Calculated properties

formula; system; method; remark; Ea,diff [eV]
additional N atom in a-Ru70Ta30; in one cell, at the highest saddle of the easiest endless path, with nearby atoms Ru 1.97, Ru 2.00, Ru 2.01, Ru 2.09, Ta 2.13, Ta 2.59 Å away, without zero-point energy; PBEsol on rescaled r2SCAN geometries; "not checked against measurements; the glass itself settled at a site, which makes this unsure; a most stable site has a host atom moved to another place, and a lower one may have been missed; for H in metallic glasses such barriers are mostly above the measured ones; a learned potential made the glass"; 1.33
additional Ar atom in a-Ta4N5; ensemble average over cells, no zero-point contribution; r²SCAN; "not checked against measurements; a cell of the glass isn't fully settled; the settled glass's own saddles weren't calculated, which makes the barrier unsure; a most stable site has a host atom moved to another place, and a lower one may have been missed; leaves out a cell with no converged saddle; for H in metallic glasses such barriers are mostly above the measured ones; a learned potential made the glass"; 5.05